Computed values

We ran DFT (PBEsol) on Y4Rh3Pt (P4/mmm) (+3% (110) biaxial strain, out-of-plane dimension fixed) and found that its calculated bandgap is 0.00 eV.